Calculated properties

InGaZnO4 (amorphous, low density, 5.53 g/cm³), Ga atom (bonded to 4 O and 1 H; to 4 O without the defect; 1.96 Å from the defect) at interstitial H (charge -1; as H on metal; nearest metals Zn at 1.6 Å, Ga at 2.0 Å, Zn at 3.0 Å, Zn at 3.1 Å and In at 3.2 Å) by r²SCAN (remark: not checked against measurements; a learned potential made the glass; usually not the lowest form at this charge; without the cell's charged background, about 0.2 eV higher per unit of positive charge; with the core hole its sign may differ) => initial-state chemical shift of the Ga 1s binding energy from its mean in the defect-free film 0.15 eV, Ga 1s BE shift (initial state only, same atom, defective minus pristine) -0.13 eV
amorphous SiO2 with 4.1 OH per 100 Å² of surface, reaction O-H* + Ru(dmpd)2 → O-Ru(dmpd)* + Hdmpd (Ru(dmpd)2 = bis(2,4-dimethylpentadienyl)ruthenium), 1.45 nm² cell by ωB97M-V//r2SCAN+rVV10 (remark: r2SCAN+rVV10 missed its lab check on barriers; a higher saddle may lie on the way; a lower path may exist; one patch of a glass that a learned potential made; the saddle may be that of another motion; the slab has a lower form) => transition-state energy relative to the adsorbed state 1.52 eV, TS energy relative to separated reactants 0.13 eV